Calculated properties

PBE+D3(BJ) predicts that MgSnO2 (space group P4mm, #99) (at a pressure of 2 GPa) has a change in volume of -7.739 %.

DFT-PBE predicts that WZ InAs (at a pressure of 1 GPa) has a change in volume of -1.958 %.